{"compound": "InGaZnO4 with an amorphous structure", "system": "O atom (neighbours Zn at 2.10 Å (which has 4 O), In at 2.11 Å (4 O), In at 2.28 Å (5 O), In at 2.42 Å (5 O); 2.45 Å from the defect) at an O vacancy (charge 0; the missing O was bonded to 3 In; nearest metals In at 1.7 Å, In at 1.8 Å, In at 2.1 Å, Zn at 3.1 Å and In at 3.2 Å), spectrum broadened by 1 eV, photon energies calibrated using the experimental ZnO peak", "method": "r2SCAN with half a core hole", "remark": "such values missed their lab check; a learned potential made the glass", "O K-edge onset energy (σ = 0.25 Mb) [eV]": 530.28, "intensity-weighted mean energy of the O K-edge absorption (528–548 eV) [eV]": 537.85, "location of the 1st of 2 maxima in the O K-edge absorption cross-section [eV]": 532.0, "O K-edge NEXAFS peak energy (2nd peak out of 2) [eV]": 537.4}